Computed values

According to r2SCAN+rVV10, the reaction Na-O + H2 → Na-H + H-O of one molecule with one Na-O bond in Na2Si2O5 glass (at one 2.41 Å bond picked for a low transition state, with the attacked Na bonded to 4 O, and the leaving O to 1 Si and 4 Na at angles of 76°, 89°, 112° and 137° to the bond, in the product) (remark: a learned potential made the glass; other bonds change too) has a net charge on the attacked Na by Bader partitioning of 0.86 e, a QTAIM charge of the leaving O atom of -1.50 e, a Bader charge of the molecule's attacking hydrogen of -0.74 e and a Bader charge on the transferred H atom of 0.64 e.